Crystal	Space group	Case	Theory	Remark	Result
polar o-phase (Pca21) ZrO2 (001) layer between two grounded Si-terminated NiSi2 (001) contacts	-	8 cation layers thick, fluorite-type NiSi2 strained to match the film, abrupt interfaces, single domain, polarization relative to cubic fluorite	r²SCAN+rVV10	not checked against measurements; the electrode is strained by up to 5.8%; an electrode reconstructed	out-of-plane electric field in the film (negative if it opposes the polarization) -0.6 MV/cm
Re atom inserted into amorphous Cu50Zr50	-	relaxed from the largest voids, site-averaged	DFT (r2SCAN)	not checked against measurements; a learned potential made the glass	solution energy (against bulk Re) 0.22 eV; solution energy at the easiest hop's saddle (against bulk Re) 1.04 eV
HfO2 on In3GaZn2O8 (both amorphous)	-	Ga atom (bonded to 3 O at 1.85 to 1.97 Å and 1 Zn at 2.48 Å; 1.4 Å from the defect's centre; 1.1 Å into the amorphous In3GaZn2O8 from the interface) at an O vacancy (charge 0; 0.5 Å into the amorphous In3GaZn2O8 from the interface) in a stack	HSE06 ΔSCF	atoms' shifts narrowly missed their lab check; one small model of the interface	core-level Ga 2p binding-energy shift (relative to the mean line inside the amorphous In3GaZn2O8 without the defect) -0.33 eV
the reaction Cu(hfac)(cod)(g) + 3/2 [AlCl3]2(g) + 7/2 H2(g) → CuAl2(s) + Al(hfac)Cl2(g) + cod(g) + 7 HCl(g)	-	cod: 1,5-cyclooctadiene, hfac: hexafluoroacetylacetonate	rev-vdW-DF2	this method missed its lab check, putting depositions too far uphill	electronic reaction energy 6.43 eV; reaction free energy with each gas at 1 bar (200 °C) 4.18 eV; reaction free energy with each gas at 1 bar (300 °C) 3.71 eV; reaction free energy with each gas at 1 bar (400 °C) 3.26 eV
third transition state in the aqueous cleavage of the Si-N bond of Si(NH2)(OH)2-N(SiH3)2 (a cluster model of silicon nitride) by two HF	-	3 further explicit waters, etchant at 1 mol/L, its parts already together, associative path; at this point: 2 H transfers	ωB97M-V/SMD//B3LYP-D4	-	Si-N Wiberg bond order (bond to the leaving group) 0.58; intrinsic atomic orbital charge on the central Si 1.83 e; intrinsic atomic orbital charge on the leaving N -1.33 e
amorphous oxide with a metal composition of In:Ga:Zn = 2:3:1	-	Ga atom (bonded to 5 O; 3.55 Å from the defect) at an O vacancy holding one H (charge -1; as H on metal; the missing O was bonded to 2 In and 2 Ga; nearest metals In at 1.6 Å, In at 2.1 Å, Ga at 2.2 Å, Ga at 2.3 Å and Zn at 3.4 Å)	LAK on r²SCAN geometries	such values missed their lab check; a learned potential made the glass; metals trap two of the electrons, and in HSE06 such forms are almost never as stable as charge +1	quadrupole coupling C_Q of ⁷¹Ga -19.5 MHz
Ru (elemental ruthenium)	P6_3/mmc, hexagonal	ordered alloy formed by replacing 1 out of every 16 Ru atoms with Pd, neutral Ru15Pd supercell, space group P-6m2, uniaxial tension along [0001], all other stress components relaxed	DFT (r2SCAN)	run without spin, though a magnetic state lies lower at the highest stress	true tensile stress (at 1% tensile strain) 5.47 GPa; true tensile stress (at 2.5% tensile strain) 13.1 GPa; true tensile stress (at 5% tensile strain) 24.2 GPa; true tensile stress (at 7.5% tensile strain) 32.6 GPa; true tensile stress (at 8.8% tensile strain) 34.8 GPa; true tensile stress (at 10% tensile strain) 35.5 GPa
C6H6 on Ru/Si-terminated RuSi(110) (CsCl type) with 14.4 Si/nm² precoverage	-	simulation cell of 0.97 nm² in the surface plane	r²SCAN+rVV10//rev-vdW-DF2	the same calculation in rev-vdW-DF2 missed its lab check on clean surfaces; it binds differently on the clean surface	change in adsorption energy from the clean surface (positive if weaker) 0.29 eV
amorphous In-Ga-Zn oxide (In:Ga:Zn = 5:1:6)	-	In atom (bonded to 4 O; to 5 O without the defect; 2.33 Å from the defect) at an O vacancy with one H 3.2 Å away (charge -1; as H on metal; the missing O was bonded to 1 In, 1 Ga and 1 Zn; the metals nearest to the vacant site are In at 1.7 Å, In at 2.0 Å, In at 2.3 Å, Zn at 2.3 Å and Zn at 3.7 Å)	DFT (r2SCAN)	such values missed their lab check, which had only other elements; a learned potential made the glass; the structure isn't a minimum in HSE06; metals trap two of the electrons, and in HSE06 such forms are almost never as stable as charge +1	quadrupole coupling C_Q of ¹¹⁵In 217 MHz; field-gradient asymmetry η 0.70
single Ni atom adsorbed on Fe(100)	-	-	RPBE	-	distance to the nearest Fe atom (at its lowest site) 2.42 Å; height above the clean surface's outermost atom (at its lowest site) 1.35 Å; Bader charge (at its lowest site) -0.36 e; magnitude of its Hirshfeld spin moment (at its lowest site) 1.08 μB
wurtzite AlN co-doped with 25% Mg and 25% Hf on the cation sublattice, with the dopants restricted to every other basal plane	-	σ = 0, Al24Mg12Hf12N48 cell, uniform +P → layered hexagonal → −P switching	r²SCAN+rVV10	-	volume per cation site (at the transition state) 22.94 Å³; c/a ratio (at the transition state) 1.247; theoretical band gap (at the transition state) 2.2 eV
P21/c HfO2 with 3.12% of the cations replaced by Sc and 3.12% by P	-	zero pressure, one Hf30ScPO64 SQS	DFT (PBEsol)	not checked against measurements	energy relative to the polar Pca21 phase -59.4 meV per formula unit
FeAl (iron monoaluminide)	Pm-3m, cubic	under (112)[-1-11] shear, all other stress components relaxed	RPBE	-	true shear stress (at 1.4% shear strain) 1.07 GPa; true shear stress (at 3.5% shear strain) 2.61 GPa; true shear stress (at 7% shear strain) 4.96 GPa
monoclinic zirconium(IV) oxide	-	hafnium on the zirconium site neighboring a native oxygen interstitial, charge -1, spin 1/2, about C1 symmetry, nucleus: Zr with 8 O at 2.07 to 2.36 Å, 2.21 Å from the atom with the most spin	r²SCAN on HSE06 geometries	this charge is never the stable one; the isotropic part lacks core polarization; in a test radical the isotropic part was over 25% off the all-electron value	axial ⁹¹Zr hyperfine coupling b (A∥ = a + 2b) 0.46 MHz
Pca2₁ Hf0.5Zr0.5O2 with 6.25% La on cation sites and 3.12% Cl on anion sites	-	unstressed, one Hf15Zr15La2O62Cl2 special quasi-random structure, single-domain, long axis labelled 1, positive 3 along the polarization relative to the fluorite parent phase	DFT (PBEsol)	not checked against measurements	piezoelectric constant e33 -1.43 C/m²; piezoelectric constant e31 -1.54 C/m²; piezoelectric constant e32 -1.68 C/m²; piezoelectric constant e15 -0.22 C/m²; piezoelectric constant e24 0.65 C/m²
Si(100)-(2×1), with one F on each dimer atom	-	one impact of a neutral 25 eV Xe atom, incident along the normal, aimed at a point 0.1 Å from the highest Si atom, on a line that passes 0.59 Å from F 1.5 Å above the top and 0.10 Å from Si at the top, slab at 0 K, depths below the host's highest atom, negative above it	r²SCAN molecular dynamics	one trajectory, not a mean	distance from the projectile to its nearest atom (at 1.3 fs) 3.62 Å; distance from the projectile to its nearest atom (at 11.6 fs) 3.01 Å; distance from the projectile to its nearest atom (at 22.4 fs) 2.41 Å; distance from the projectile to its nearest atom (at 33.6 fs) 2.00 Å; distance from the projectile to its nearest atom (at 36.1 fs) 1.98 Å; distance from the projectile to its nearest atom (at 46.2 fs) 2.23 Å
rhombohedral lanthanum aluminium oxide	R-3c, rhombohedral	strontium on the lanthanum site, energetically preferred configuration in each charge state	HSEsol	rough, as the host's stress is far from linear; the supercell may bias an open shell's anisotropy; not checked against measurements	lowest principal value of the elastic dipole (positive if it expands the crystal) (charge 0) -3.8 eV; middle principal value of the elastic dipole (positive if it expands the crystal) (charge 0) 2.2 eV; highest principal value of the elastic dipole (positive if it expands the crystal) (charge 0) 2.6 eV
the gas-phase abstraction Ir(Me-amd)(CO)2 + H → Ir(CH3NC(CH3)NCH2)(CO)2 + H2	-	Me-amd: N,N'-dimethylacetamidinate	transition-state theory with Eckart tunneling on ωB97M-V//ωB97X-D3(BJ)	not checked against measurements	log10 of the reaction probability per collision (100 °C, high-pressure limit) -4.2; log10 of the reaction probability per collision (200 °C, high-pressure limit) -3.8; log10 of the reaction probability per collision (300 °C, high-pressure limit) -3.5; log10 of the reaction probability per collision (400 °C, high-pressure limit) -3.3
amorphous In-Ga-Zn oxide (In:Ga:Zn = 1:1:2)	-	O atom (bonded to 2 In and 2 Zn; 3.05 Å from the defect) at an O vacancy holding one H (charge -1; as H on metal; the missing O was bonded to 1 In, 1 Ga and 2 Zn; nearest metals In at 1.7 Å, Zn at 2.1 Å, Zn at 2.2 Å, Ga at 2.6 Å and Ga at 3.5 Å)	HSE06 on r²SCAN geometries	such values missed their lab check; a learned potential made the glass; metals trap two of the electrons, and in HSE06 such forms are almost never as stable as charge +1	quadrupole coupling C_Q of ¹⁷O -1.75 MHz
the gas-phase insertion Ti(CH3)Cl3 + SiF2 → Ti(SiClF2)(CH3)Cl2	-	-	transition-state theory with Eckart tunneling on ωB97M-V//ωB97X-D3(BJ)	this method missed its lab check on rates; overstated, as the saddle lies below the reactants; may be far slower at low pressure	log10 of the reaction probability per collision (100 °C, high-pressure limit) -6.0; log10 of the reaction probability per collision (200 °C, high-pressure limit) -5.9; log10 of the reaction probability per collision (300 °C, high-pressure limit) -5.8; log10 of the reaction probability per collision (400 °C, high-pressure limit) -5.7
hydroxylated w-ZnO(0001) with a bridging OH coverage of 5.6 nm⁻²	-	surface O atom (bonded to Zn, and to Ta of the adsorbate; accepting an H bond from O; 0.6 Å above the adsorbate-free surface's top heavy atom) beside reacted TaCl5 (split into Cl4Ta (on O and Zn) and Cl (on Zn)), at a coverage of 0.92/nm²	r²SCAN ΔSCF on r²SCAN+rVV10 geometries	its lab check passed, but had no case like this; the slab has an unscreened polarization field; other products may be lower	final-state (screening) part of the O 1s shift (relative to the substrate's own line) 0.12 eV
the aqueous cleavage of the Ge-Ge bond of Ge(OH)F2-GeH3 (a cluster model of germanium) by HF2⁻	-	3 further explicit waters, etchant at 1 mol/L, associative path	r²SCAN-D4/SMD//B3LYP-D4	this method missed its lab check; no saddle was found, so a constrained structure stands in for it	Gibbs energy of the first transition state relative to the separated reactants (Ge-F forms, 25 °C) 21.5 kJ/mol
bare Ta(110) surface	-	C atom (in C14H17Ru; bonded to 2 H and 2 C; one of 2 alike) of reacted Ru(EtCp)2 (split into C14H17Ru (on Ta) and H (on Ta)), at a coverage of 0.81/nm²	RPBE ΔSCF on r²SCAN+rVV10 geometries	not checked against measurements; other products may be lower; a charge-transfer final state, so the main line may lie higher	core-level C 1s binding-energy shift (relative to C bonded to 2 H and 2 C in gaseous Ru(EtCp)2, after adding the adsorbate-free surface's work function) -0.44 eV
HfN (hafnium(III) nitride)	Fm-3m, cubic	freestanding 1.17-nm-thick (111)-oriented thin film, 9-atomic-layer slab, Hf termination on both surfaces, 300 K, current ∥ [1-21]	RPBE on rescaled r²SCAN geometries	not checked against measurements; functionals differ widely on its moments	ballistic conductance per width 10.1 G₀/nm; ballistic conductance per cross-sectional area 0.661 ×10¹⁵ S/m²; ratio to the bulk's ballistic conductance per area 0.583; ratio to the bulk's conductivity (at the same constant relaxation time) 0.220; share of the ballistic conductance in the majority spin channel 44 %